First-principles data

At the r²SCAN level, GeNb3O6 (space group P6_3/mcm) (remark: has imaginary modes; without LO-TO splitting) shows a highest Γ-point phonon frequency of 665 1/cm.
At the r2SCAN+rVV10 level, YTeO3(NO3) (space group Cmce) (remark: without LO-TO splitting) shows a highest Γ-point phonon frequency of 1555 1/cm.
According to r²SCAN, the strontium zinc iridium oxide Sr2ZnIrO6 (space group I4/m) (remark: without LO-TO splitting) has a highest Γ-point phonon frequency of 762 1/cm.
At the r2SCAN+U level, Ruddlesden-Popper dicalcium manganate (space group I4_1/acd) (remark: without LO-TO splitting) shows a highest Γ-point phonon frequency of 838 1/cm.